Calculated properties

When Ca_Pb substitutional defect at the 180° DW on (100) in tetragonal PbTiO3 (under SrTiO3 epitaxial constraint on a and b, charge state 0, defect at (0, 0, 0) in paraelectric-cell coordinates, wall area per defect 65 Å², wall advancing as a flat plane) is calculated with LDA on r²SCAN+rVV10 geometries (remark: not checked against measurements; may not be converged with the cell's length), the energy barrier for the domain wall to step through the defect in the easier direction is 0.341 eV, the migration barrier for the domain-wall step through the defect, harder direction is 0.398 eV, the overall DW propagation barrier across the defect site (easier direction) is 0.404 eV, the overall DW propagation barrier across the defect site (harder direction) is 0.406 eV and the domain-wall motion barrier without the defect, for the same wall area is 0.360 eV.

We ran r²SCAN+rVV10 on the reaction HfCl4 → HfCl3* + Cl* at a full inhibitor layer of (dimethylamino)trimethylsilane (bound by SiMe3(NMe2) → SiC5H14N* + ½ H2; 1.9 per nm²) on Ru(0001) (clean surface) (1.57 nm² supercell) (remark: not checked against measurements; the inhibitors move aside, over an unknown barrier) and found that its ΔE_r for forming the adsorbed products from the non-interacting reactants is -1.84 eV.

When a Zn atom (bonded to 4 O; 3.77 Å from the defect) at an O vacancy (charge +2; the missing O was bonded to 2 In, 1 Ga and 1 Zn; nearest metals In at 1.9 Å, Zn at 2.0 Å, Ga at 2.4 Å, In at 2.6 Å and Zn at 3.2 Å) in amorphous In-Ga-Zn-O (In:Ga:Zn = 1:1:4) is calculated with LAK on r²SCAN geometries (remark: such values missed their lab check; a learned potential made the glass), the C_Q(⁶⁷Zn) is 13.4 MHz.

We ran HSE06-D3(BJ)//r²SCAN+rVV10 with a ωB97M-V cluster correction on the etch step (*Ge)2(*GeH)GeH + HF(g) → (*Ge)2GeHF + *GeH2 (HF breaking the Ge-Ge dimer bond) on Ge(100)-(2×1), with one H on each dimer atom (1.28 nm² cell) (remark: not checked against measurements) and found that its adsorption energy ΔE_ads of the unreacted species (more negative = more strongly bound) is -0.14 eV and its reaction energy from separated reactants to product is -0.35 eV.

We ran HSE06 on an O vacancy in the interfacial region of orthorhombic Hf0.5Zr0.5O2(100) on amorphous SiO2 (interface 2 + 1.8 Å into o-Hf0.5Zr0.5O2, 1 hafnium + 2 zirconium neighbours) (remark: one site in one model; shallow levels aren't counted) and found that its lowest-energy charge state with the Fermi level at the valence-band maximum of orthorhombic Hf0.5Zr0.5O2 is 2 e and its stable charge state (E_F at CBM of orthorhombic Hf0.5Zr0.5O2) is -2 e.

We ran scalar-relativistic ωB97M-V on a free pair of neutral vanadium and technetium atoms (energies in the center-of-mass system, collision at zero impact parameter, lowest state found) (remark: not checked against measurements) and found that its turning-point distance for a collision energy of 1000 eV is 0.588 angstrom and its turning-point distance for a collision energy of 3000 eV is 0.406 angstrom.

When O vacancy with 2 added F atoms near the monoclinic HfO2(001)/amorphous SiO2 interface (z = 0.2 Å into m-HfO2, with z = 0 at interface 1) is calculated with TASK (remark: one site in one model; a metastable level in HSE06; includes a wider rearrangement of the stack; the same calculation in HSE06 missed its lab check), the E_t − E_V (0/-1, m-HfO2) is 5.29 eV and the E_t − E_V (-1/-2, m-HfO2) is 5.10 eV.

We ran B3LYP-D4/C-PCM on the first transition state in the aqueous oxidation of the Si-Si bond of Si(SiH3)(OH)2-SiH3 (a cluster model of silicon) by H2O2 (3 further explicit waters, etchant at 1 mol/L, multistep oxidation; at this point: Si-O forms and H transfer) and found that its Si–Si distance to the leaving group is 2.359 angstrom, its magnitude of the imaginary vibrational frequency is 360 cm⁻¹, its Si-O distance (forming bond) is 2.000 angstrom and its ∠(incoming group···central atom–leaving group) is 88 deg.

When the gas-phase reaction Zn(NMe2)2 → ZnH(NMe2) + MeN=CH2 is calculated with r²SCAN-D4//PBE0-D3(BJ) (remark: not checked against measurements), the ΔH_298K for the reaction is 96.1 kJ mol⁻¹.

We ran ωB97M-V/SMD//B3LYP-D4 with 12 explicit outer waters and a learned potential's vibrations on the aqueous conversion of [InCl(OH)(H2O)4]⁺ (octahedral, singlet) to [InCl(OH)(H2O)5]⁺ (pentagonal bipyramidal, singlet) (balancing H2O in the liquid state) (remark: not checked against measurements; unsure by about 10 kJ/mol) and found that its ΔG⦵ at 25 °C is 36.0 kJ mol⁻¹.

We ran optB88-vdW//r²SCAN+rVV10 on tricarbonyl(cycloheptatriene)molybdenum adsorbed on a full inhibitor layer of butylphosphonic acid (bound by BuPO3H2 → PC4H10O3* + ½ H2; 5.6 per nm²), less one molecule per cell, on TiN(100) (clean surface) (1.78 nm² supercell) (remark: not checked against measurements; its electronic state is in doubt) and found that its energy change on adsorption of the intact molecule (negative if bound) is -0.73 eV.

When the reaction Ti-O + H2 → Ti-H + H-O of one molecule with one Ti-O bond in amorphous TiO2 (at one 1.92 Å bond picked as typical, with the attacked Ti bonded to 6 O, and the leaving O to 3 Ti at angles of 102° and 160° to the bond, with the molecule beside it, before it reacts) is calculated with r²SCAN+rVV10 (remark: a learned potential made the glass), the Ti–O distance for the scissile bond (attacked to departing atom) is 1.92 angstrom, the Ti–H distance (attacked atom to the molecule's attacking atom) is 5.77 angstrom, the distance between the molecule's attacking and transferred hydrogen atoms is 0.75 angstrom and the O···H distance (leaving atom to transferred atom) is 4.72 angstrom.